r2SCAN on HSE06 geometries run on zincblende Si0.5Ge0.5, phosphorus-phosphorus pair (P_Si–P_Ge), an ordered alloy, charge +1, spin 1/2, about C3v symmetry, nucleus: P with 3 Ge at 2.38 Å and 1 P at 2.68 Å, part of the defect and with the most spin finished: site spin magnetisation (Voronoi-cell integration) = 0.304 electrons
CCSD(T)//ωB97X-D3(BJ) run on gas-phase dissociative electron attachment e⁻ + HiPr-fmd → (CH3)2CHNHCHNC(CH3)2 + H⁻, parent molecule: N,N'-diisopropylformamidine (remark: not checked against measurements) finished: 0 K thermochemical threshold energy = 2.97 eV
DFT (r2SCAN) run on monoclinic HfO2 (space group P21/c), Ti on Hf's site next to a vacancy of O, on the O site with 4 Hf neighbours at a mean 2.20 Å, net spin 1 μB at charge -1 and 2 μB at charge -2 (remark: such barriers missed their lab check, and real ones can be far lower) finished: ΔEb for electron capture, q = -1 (classical, from potential energy curves along the configuration coordinate) = 0.06 eV
RPBE ΔSCF on r2SCAN+rVV10 geometries run on pristine Al(111), O atom (in CO; bonded to C) of reacted CO2 (split into O (on Al) and CO (on Al)), adsorbed at an areal density of 0.91/nm² (remark: not checked against measurements; other products may be lower) finished: ΔBE(O 1s) vs. O bonded to C in CO2(g) (adsorbate-free surface work function Φ added) = -4.73 eV
HSE06-D3(BJ) run on amorphous SiO2 surface carrying 4.1 × 10¹⁴ OH/cm², band of the Hf-Cl stretch of Cl bonded to Hf (one mode per cell) at the reacting site before the step (O)2HfCl2* + H2O → (O)2HfCl(OH)* + HCl (earlier: HfCl4 binds at O-H and loses Cl as HCl, then the grafted group loses Cl as HCl to another O-H), 1.5 nm² per periodic cell (remark: one small patch, and a learned potential made the glass) finished: mean internuclear distance r of the bonds taking part in the stretch = 2.305 Å
rev-vdW-DF2 run on Zn(C2H5)2 adsorbed on Mo(110) with an O precoverage of 10.7 nm⁻², slab cell with a surface area of 1.12 nm² (remark: an adsorbed state may be short-lived; the layer has a lower arrangement that the search missed) finished: q_ads (Bader) = 0.06 e, Δφ on adsorption = -0.65 eV, highest-frequency harmonic mode of the adsorbate = 3026 cm-1
hybrid DFT (HSE06) run on rutile O2Sn, zinc-zinc pair (Zn_Sn–Zn_Sn), charge -3, spin 1/2, about Cs symmetry, nucleus: Sn with 6 O at 2.01 to 2.10 Å, 3.69 Å from the atom with the most spin (remark: the isotropic part lacks core polarization) finished: isotropic ¹¹⁹Sn hyperfine coupling constant A_iso = 9.95 MHz, anisotropic ¹¹⁹Sn hyperfine coupling constant b (A∥ = a + 2b) = -0.46 MHz
DD-PBE0 + transition-state theory with r2SCAN prefactors run on an interstitial N2 molecule in amorphous In-Zn oxide (In:Zn = 1:3), mean over sites beside voids (remark: a learned potential made the glass; not checked against measurements; a lower hop is often missed; one hop doesn't show how mobile it is) finished: log10 of the hop frequency (s⁻¹) of N2 over its lowest migration barrier at 100 °C, q = 0 = -6.8, log10 of the hop frequency (s⁻¹) of N2 over its lowest migration barrier at 250 °C, q = 0 = -1.1, log10 of the hop frequency (s⁻¹) of N2 over its lowest migration barrier at 400 °C, q = 0 = 2.0
r2SCAN with a full core hole run on amorphous 1:4:1 indium-gallium-zinc oxide, O atom (neighbours Ga at 1.83 Å (which has 4 O), Ga at 1.87 Å (4 O), Ga at 2.02 Å (6 O); 3.39 Å from the defect) at an O vacancy (charge +2; the missing O was bonded to 1 In and 2 Ga; nearest metals Ga at 2.6 Å, In at 2.7 Å, Ga at 3.1 Å, Ga at 3.3 Å and Zn at 3.4 Å), smeared by 1 eV, energy axis anchored to the peak position measured for ZnO (remark: such values missed their lab check; a learned potential made the glass; includes a lasting rearrangement of the glass) finished: O K-edge XANES onset energy at σ = 0.25 Mb = 532.95 eV, centre of gravity of the oxygen K-edge X-ray absorption spectrum over 528–548 eV = 538.84 eV, oxygen K-edge absorption peak energy (1st of 2 peaks) = 535.3 eV, position of the 2nd of 2 oxygen K-edge absorption peaks = 539.3 eV
rev-vdW-DF2 run on the reaction cyclo[CH(SiCl3)CHCHCHCH]* → (Cp)* + SiCl3* on Sc/Si-terminated ScSi(010) (axes c < a < b) (remark: not checked against measurements) finished: ΔEr (each adsorbed species calculated separately) = -2.30 eV
DFT (r2SCAN) run on cubic RuTi (space group Pm-3m), (111) cleavage, cleaved between atomic layers 0.89 Å apart, one surface Ti-terminated and the other Ru-terminated (remark: r2SCAN probably overstates the clean faces' magnetism) finished: rigid decohesion energy at an opening of 1.05 Å = 3.208 J/m², rigid decohesion energy at an opening of 1.4 Å = 4.222 J/m², rigid decohesion energy at an opening of 1.9 Å = 5.223 J/m², rigid decohesion energy at an opening of 2.6 Å = 5.998 J/m², rigid decohesion energy at an opening of 3.6 Å = 6.448 J/m², decohesion energy for complete rigid separation = 6.646 J/m²
DFT (r2SCAN) run on cubic BN (space group F-43m), Hf_i diffusion, path: the lowest for long-range travel, charge +4 (remark: a rival form or path lies close; not checked against measurements) finished: Em(ΔV/V0 = -1.5%, hydrostatic strain) = 4.390 eV, Em(ΔV/V0 = +1.5%, hydrostatic strain) = 4.116 eV, migration energy at -2% biaxial strain in the (001) plane for the most favorable orientation = 4.370 eV, migration energy at +2% biaxial strain in the (001) plane for the most favorable orientation = 3.699 eV, migration energy at -1% strain under uniaxial stress along [110], most favorable orientation = 4.175 eV, migration energy at +1% strain under uniaxial stress along [110], most favorable orientation = 3.957 eV
TASK on r2SCAN geometries run on O-doped GaSb (F-43m, 2.7×10²⁰ cm⁻³, 1.56% of Sb sites substituted), periodic array of neutral dopants, undoped r2SCAN+rVV10 lattice, site symmetry 3m, no SOC (remark: not checked against measurements; another form is close in energy, and other methods may prefer it; the conduction band edge is ill-defined) finished: change in energy on doping of the lowest level arising from the conduction band edge splitting = -0.865 eV, fraction of conduction-band-edge spectral weight in the lowest of the split levels = 22 %, conduction band edge shift ΔEc on doping (second-lowest split level) = 0.068 eV, Bloch spectral weight of the next-to-lowest level of the split CB edge = 56 %, doping-induced shift of the third-lowest CBM sublevel = 0.147 eV, spectral weight of the third-lowest split conduction-band-edge level = 8 %
LAK on r2SCAN geometries run on amorphous 1:1:2 indium-gallium-zinc oxide, O atom (bonded to 2 Ga and 1 Zn; to 1 Ga and 2 Zn without the defect; 2.66 Å from the defect) at an O vacancy with one H 4.3 Å away (charge -1; as H on metal; the missing O was bonded to 2 In and 2 Zn; the metals nearest to the vacant site are In at 1.7 Å, Zn at 1.9 Å, Zn at 2.0 Å, Zn at 2.6 Å and Zn at 3.3 Å) (remark: such values missed their lab check; a learned potential made the glass; it may ionize in a larger cell; metals trap two of the electrons, and in HSE06 such forms are almost never as stable as charge +1; includes a lasting rearrangement of the glass; the sign means little, as η is near 1) finished: ¹⁷O quadrupole coupling C_Q (eQV_zz/h) = 4.25 MHz
r2SCAN+rVV10 run on Cl-adsorbed RuAl(110) (θ = 12.0 Cl/nm², initially adsorbate-free surface), removal of one surface atom as RuCl4(g), 1.00 nm² slab cell (remark: not checked against measurements; a rebuilt layer, which a real surface needn't reach; an upper bound; r2SCAN+rVV10's magnetism here may be an artefact) finished: energy cost of removal at the easiest site found, with any ligands abstracted from the surface = 7.40 eV
PBEsol ΔSCF on HSE06 geometries run on SiO2/4H-SiC(11-20) interface, O atom (bonded to 1 H at 0.97 Å and 2 Si at 1.79 to 1.80 Å; bonded to the added H; 0.5 Å into the amorphous SiO2 from the interface) at N on C's site with added H (charge +2; 0.5 Å into the 4H-SiC from the interface) in a stack (remark: atoms' shifts narrowly missed their lab check; one small model of the interface) finished: O 1s core-level shift relative to the same atom in the defect-free structure = 4.10 eV, ΔEB^initial(O 1s) vs. the same atom without the defect = 3.80 eV, O 1s chemical shift due to final-state effects, relative to the same atom in the defect-free system = 0.30 eV
PBEsol ΔSCF on r2SCAN+rVV10 geometries run on 2×1-reconstructed Si(100) slab with both atoms of every dimer singly F-terminated, N atom (bonded to 2 C and Zr; one of 2 alike) of intact adsorbed ZrCp(NMe2)3, adsorbed at an areal density of 0.85/nm² (remark: not checked against measurements; at best metastable, as a reacted form is lower) finished: N 1s core-level binding-energy shift relative to N bonded to 2 C and Zr in gaseous ZrCp(NMe2)3, averaged over 3 such atoms = 0.62 eV
TASK run on N on O's site with added F near the interface of amorphous SiO2 on amorphous InGaZnO4, 3.0 Å into the amorphous InGaZnO4 from interface 1 (remark: one site in one model; one charge is only metastable; the glass itself may hold the carrier; includes a wider rearrangement of the stack; an unsure charge correction; its depth differs with its charge; the same calculation in HSE06 missed its lab check) finished: defect level (+6/+4) above EV of a-InGaZnO4 = -0.87 eV, defect level (+4/+3) above EV of a-InGaZnO4 = 3.06 eV
HSE06 ΔSCF run on Al2O3 on Ga-terminated GaSb(001), Ga atom (bonded to 3 O at 1.92 to 2.08 Å and 1 Sb at 2.69 Å; at the interface) in a stack (remark: atoms' shifts narrowly missed their lab check; one small model of the interface) finished: Ga 2p core-level shift with respect to the mean binding energy in the GaSb interior = 1.10 eV
PBE0-D3(BJ)/SMD//B3LYP-D4 run on aqueous Si-O scission with H3PO4 as the etching species (Si(OSiH3)(OH)2-OSiH3 cluster for SiO2), 6 extra explicit H2O, [etchant] = 1 M, associative pathway (remark: this method missed its lab check; the change with temperature is unreliable) finished: lg(k/s⁻¹) per bond from Eyring theory at 80 °C and c(etchant) = 1 mol/L = 0.6, lg(k/s⁻¹) per bond from Eyring theory at 160 °C and c(etchant) = 1 mol/L = 0.7
DFT (r2SCAN) run on silicon- and cerium-codoped Hf0.5Zr0.5O2, space group Pbcn (No. 60), cation-site fractions 3.12% Si and 3.12% Ce, fully relaxed Hf15Zr15SiCeO64 supercell, one special quasi-random structure (remark: not checked against measurements) finished: energy difference from the polar Pca2_1 phase, E − E(Pca2_1) = 39.1 meV per formula unit
transition-state theory on RPBE with PBEsol's prefactor run on single bismuth adatom at an A-type step, with its square microfacet, on Rh(111) (remark: the same calculation in r2SCAN+rVV10 missed its lab check on barriers) finished: per-path rate constant for interlayer hopping down the step at 25 °C = 31000 s⁻¹, per-path rate constant for interlayer hopping down the step at 100 °C = 1.1e+06 s⁻¹, per-path rate constant for interlayer hopping down the step at 250 °C = 5.9e+07 s⁻¹, per-path rate constant for interlayer hopping down the step at 400 °C = 5.4e+08 s⁻¹
r2SCAN ΔSCF on r2SCAN+rVV10 geometries run on bare Ir(111), Cl atom (bonded to W, and to Ir of the surface; Cl-W 2.40 Å, Cl-surface Ir 2.40 Å; one of 2 alike) of intact adsorbed WCl5, coverage 0.98 per nm² (remark: not checked against measurements) finished: ΔBE(Cl 2p3/2) vs. Cl bonded to H in HCl(g) (adsorbate-free surface work function Φ added) = -3.36 eV, Cl 2p3/2 BE shift, initial-state part (adsorbate-free surface WF added, reference: Cl bonded to H in gas-phase HCl) = 1.03 eV, electronic relaxation part of the work-function-corrected chlorine 2p3/2 XPS shift vs. Cl attached to H in HCl vapour (Φ of the adsorbate-free surface added) = -4.39 eV
PBEsol on HSE06 geometries run on monoclinic O2Zr (space group P21/c), gallium-gallium pair (Ga_Zr–Ga_Zr), charge -1, spin 1/2, about C1 symmetry, nucleus: O with 1 Ga at 1.91 Å and 2 Zr at 2.17 to 2.22 Å, 2.5 Å from the atom with the most spin (remark: this charge is never the stable one) finished: ¹⁷O isotropic hyperfine coupling constant = -20.4 MHz, anisotropic ¹⁷O hyperfine coupling constant b (A∥ = a + 2b) = -29.9 MHz, ¹⁷O quadrupole coupling constant = -3.19 MHz, site spin magnetisation (Voronoi-cell integration) = 0.191 electrons